Calculated properties

HSE06 run on orthorhombic Sc2Pd5Al (Pbam), neutral V_{Pd} (next to 2 Al, 6 Pd and 4 Sc), 32-atom simulation cell, with respect to the elemental phases (remark: doubtful: it includes the strain energy of another functional's geometry) finished: formation energy = 1.90 eV
GAM run on tetragonal Mg3ZrIr4 (P4/mmm), neutral V_{Mg} (site 1 of 3), 32-atom simulation cell, with respect to the elemental phases (remark: doubtful: it includes the strain energy of another functional's geometry) finished: formation energy = 3.59 eV
MACE-MPA-0 (machine-learned potential) run on tetragonal Pd2OCl2 (I4_1/amd), neutral V_{Pd}, 30-atom simulation cell, with respect to the elemental phases finished: formation energy = 1.16 eV
HSE06 run on tetragonal Sr3Ru4Sn4 (I-42m), neutral V_{Sn}, 33-atom simulation cell, with respect to the elemental phases (remark: doubtful: it includes the strain energy of another functional's geometry) finished: formation energy = 3.06 eV
HSE06 run on tetragonal LaRhSn3 (I4mm), neutral V_{La}, 25-atom simulation cell, with respect to the elemental phases (remark: doubtful: it includes the strain energy of another functional's geometry) finished: formation energy = 3.58 eV
r²SCAN run on tetragonal Ta2Pd9Au (P4/mmm), neutral Au_{Ta}, 24-atom simulation cell, with respect to the elemental phases (remark: doubtful) finished: formation energy = 1.85 eV
r²SCAN run on monoclinic PtSeTe (P2_1/m), neutral V_{Pt}, 24-atom simulation cell, with respect to the elemental phases (remark: doubtful: it includes the strain energy of another functional's geometry) finished: formation energy = 1.98 eV
PET-OMat-S (machine-learned potential) run on Ge9C (Cm), neutral Ge interstitial, 30-atom cell, Ge-rich finished: formation energy = 1.44 eV
LDA run on CsCl-type ScZn, neutral Zn_{Sc}, supercell of 32 atoms, under scandium-rich conditions (remark: doubtful: it includes the strain energy of another functional's geometry) finished: formation energy = 1.78 eV
r²SCAN run on rhombohedral Al3B2N5 (R3m), neutral V_{Al} (site 2 of 3), 40-atom simulation cell, with respect to the elemental phases finished: formation energy = 8.12 eV
r²SCAN+rVV10 run on K3Ta2PbO9 (P-3m1), neutral Pb-on-Ta antisite, 30-atom cell, from the pure elements finished: formation energy = 10.55 eV
mBEEF run on YPd5Sn (P4/mmm), neutral Pd-on-Sn antisite, 28-atom cell, from the pure elements (remark: doubtful: it includes the strain energy of another functional's geometry) finished: formation energy = 3.19 eV
PBEsol run on tetragonal Sc2Rh4ZnGa (P4/mmm), neutral Zn_{Rh}, 32-atom simulation cell, with respect to the elemental phases finished: formation energy = 1.21 eV
r²SCAN+D3(BJ) run on trigonal GaAl2P3 (P3m1), neutral V_{P} (next to 4 Al), 24-atom simulation cell, with respect to the elemental phases (remark: doubtful: it includes the strain energy of another functional's geometry) finished: formation energy = 4.62 eV
PBEsol run on CdSnAs2 (P-4m2), neutral As-on-Sn antisite, 32-atom cell, from the pure elements (remark: doubtful) finished: formation energy = 1.06 eV
PBEsol run on trigonal Nb2MoAl3N6 (P3m1), neutral V_{N} (next to 1 Mo and 3 Nb), 48-atom simulation cell, with respect to the elemental phases (remark: doubtful: the cells may differ in a second way, such as a distortion that only some of them made, so their differences needn't come from the stated change) finished: formation energy = 1.30 eV